HfO2 (P42/nmc)
functional: r2SCAN
calculated minimum direct band gap: 5.295 eV
measured: HfO2 (phase not stated): smallest direct gap 5.9 eV

AgIn (P4/mmm), +2.4% (001) biaxial strain
functional: PBE
average volume per atom: 21.8 Å³ per atom

ordered GaAs₀.₅P₀.₅ (Cm), +2% strain along [001], no Poisson relaxation
functional: HSE06@PBE
calculated minimum direct band gap: 1.744 eV
measured: GaAs0.5P0.5 (alloy, F-43m): smallest direct gap 2.04 eV (polycrystal, 1e+17 carriers per cm³, 300 K, electroreflectance)

ScNbO₄ (I4̄m2)
functional: PBEsol
remark: doubtful
electron band mass: 0.47 mₑ

4H-SiC (P63mc), +0.8% uniaxial strain along [1-100]
functional: PBE+D3
total energy per atom referenced to zero strain: 1.009 meV per atom
stress along the uniaxial loading direction (positive for tension): 3.809 GPa

TaNb5CN5 (P3m1)
functional: r2SCAN
electronic density of states near the Fermi level (within about 0.4 eV): 0.423 states/eV per atom

Ag₂FBr (Amm2), under an applied pressure of 12 GPa
functional: PBEsol
a: 3.834 angstrom
lattice parameter c: 9.260 angstrom
crystal density: 8.262 g/cc
mean distance to the closest neighbouring atom: 2.417 angstrom
d_min(F–first shell): 2.299 angstrom
longest F–X distance (X = first-shell neighbor): 2.934 angstrom

Ga2S2Te (I41md), +2.4% biaxial strain in the (001) plane
functional: LDA
remark: doubtful
reciprocal of the direction-averaged inverse hole effective mass: 1.825 mₑ

LaNiGa₂ (Cmmm), uniaxial strain ε = +3.6% along [010]
functional: PBEsol
electronic density of states near the Fermi level (within about 0.2 eV): 0.700 states/eV per atom

CsBa₂AsCl₂ (P6̄m2)
functional: MACE-MPA-0 (machine-learned potential)
Hill-averaged shear modulus GH: 11.14 GPa
E_VRH: 28.07 GPa
elastic stiffness constant C11: 38.50 GPa
elastic stiffness constant C12: 16.30 GPa
elastic stiffness constant C13: 9.58 GPa
elastic stiffness constant C33: 29.91 GPa

CuPt-ordered Ga₀.₅Al₀.₅As, uniaxial strain ε = -1.5% along [0001]
functional: PBEsol
reciprocal of the direction-averaged inverse hole effective mass: 0.158 mₑ
total energy per atom referenced to zero strain: 2.053 meV per atom
stress along the uniaxial loading direction (positive for tension): -1.893 GPa

Ru4GeSi3 (R3)
functional: PET-OMAD-S+D3(BJ) (machine-learned potential)
remark: without LO-TO splitting
highest phonon wavenumber at q = 0 (without LO–TO splitting): 439 cm⁻¹